{"compound": "F4 Ge1 Sn1", "space_group": "Cmce, No. 64", "method": "r2SCAN+rVV10", "calculated density [g cm⁻³]": 4.57, "cohesive energy of the solid [eV per atom]": 4.18}
{"compound": "Li13 N7 Zn4", "space_group": "R-3m, No. 166", "method": "DFT-r2SCAN", "calculated density [g cm⁻³]": 3.09, "decomposition energy (negative if stable) [meV/atom]": 9, "cohesive energy of the solid [eV per atom]": 2.96}
{"compound": "Ca1 Gd1 Tl2", "space_group": "P4/mmm, No. 123", "method": "DFT-r2SCAN", "calculated density [g cm⁻³]": 8.97, "decomposition energy (negative if stable) [meV/atom]": 14, "N(EF) [per eV per atom]": 0.47}
{"compound": "F2 Nb4 O12 Sr3", "space_group": "C2/c, No. 15", "method": "DFT-r2SCAN", "calculated density [g cm⁻³]": 4.95, "cohesive energy of the solid [eV per atom]": 6.46}
{"compound": "Cl1 Cu6 O8 Y1", "space_group": "Fm-3m, No. 225", "method": "DFT-r2SCAN", "calculated density [g cm⁻³]": 5.45, "decomposition energy (negative if stable) [meV/atom]": -27, "cohesive energy of the solid [eV per atom]": 4.50, "N(EF) [per eV per atom]": 0.11}
{"compound": "Bi1 Hf4 O16 Zr3", "space_group": "P1, No. 1", "method": "DFT-r2SCAN", "calculated density [g cm⁻³]": 8.70, "decomposition energy (negative if stable) [meV/atom]": 48, "cohesive energy of the solid [eV per atom]": 7.15}
{"compound": "O8 Pb1 Sn3", "space_group": "P2, No. 3", "method": "DFT-r2SCAN", "calculated density [g cm⁻³]": 7.75, "cohesive energy of the solid [eV per atom]": 4.52}
{"compound": "I18 Pb8 Tb18 W1", "space_group": "Cm, No. 8", "system": "without spin polarization", "method": "r2SCAN+rVV10", "calculated density [g cm⁻³]": 7.42, "N(EF) [per eV per atom]": 0.264}
{"compound": "As1 Cu1 Ra4 S3", "space_group": "P-3m1, No. 164", "method": "DFT-r2SCAN", "calculated density [g cm⁻³]": 6.37, "decomposition energy (negative if stable) [meV/atom]": 16, "cohesive energy of the solid [eV per atom]": 4.14}
{"compound": "sulvanite-type copper vanadium telluride", "method": "r2SCAN+rVV10", "calculated density [g cm⁻³]": 6.25, "decomposition energy (negative if stable) [meV/atom]": -26, "cohesive energy of the solid [eV per atom]": 3.69}
{"compound": "Ir18 Sn1 Ti17", "space_group": "P4/mmm, No. 123", "method": "DFT-r2SCAN", "calculated density [g cm⁻³]": 13.53, "decomposition energy (negative if stable) [meV/atom]": 20, "cohesive energy of the solid [eV per atom]": 6.78, "N(EF) [per eV per atom]": 0.63}
{"compound": "hexagonal InGaO3", "space_group": "P63/mmc", "method": "DFT-r2SCAN", "calculated density [g cm⁻³]": 6.69, "decomposition energy (negative if stable) [meV/atom]": -2, "cohesive energy of the solid [eV per atom]": 4.69}
{"compound": "GeTe2", "space_group": "P42/nmc", "method": "r2SCAN+D4", "calculated density [g cm⁻³]": 5.50, "decomposition energy (negative if stable) [meV/atom]": 44, "N(EF) [per eV per atom]": 0.06}
{"compound": "Ba5 K1 Na1 Sc4 Sn4", "space_group": "I4mm, No. 107", "method": "r2SCAN+rVV10", "calculated density [g cm⁻³]": 4.05, "decomposition energy (negative if stable) [meV/atom]": 52, "cohesive energy of the solid [eV per atom]": 3.48, "N(EF) [per eV per atom]": 0.55}
{"compound": "pyrite-type MgSe2", "space_group": "Pa-3, No. 205", "method": "r2SCAN+rVV10", "calculated density [g cm⁻³]": 4.53, "decomposition energy (negative if stable) [meV/atom]": -22, "cohesive energy of the solid [eV per atom]": 3.41}
{"compound": "C8 Cs1 K1", "space_group": "P-3m1, No. 164", "method": "r2SCAN+rVV10", "calculated density [g cm⁻³]": 2.12, "decomposition energy (negative if stable) [meV/atom]": 24, "cohesive energy of the solid [eV per atom]": 6.39, "N(EF) [per eV per atom]": 0.31}